interstitially incorporated H close to where an amorphous SiO2 film meets a single layer of MoS2, 0.4 Å into the monolayer MoS2 from interface 2, bonded to 1 O at charge +1, bonded to 1 S at charge -1
functional: HSE06+D3(BJ)
remark: one site in one model; includes a wider rearrangement of the stack; this method missed its lab check
transition level above valence band of monolayer MoS2 (+1/-1): 1.90 eV
transition level below conduction band of monolayer MoS2 (+1/-1): 0.22 eV
transition level above valence band of amorphous SiO2 (+1/-1): 4.67 eV
transition level below conduction band of amorphous SiO2 (+1/-1): 2.80 eV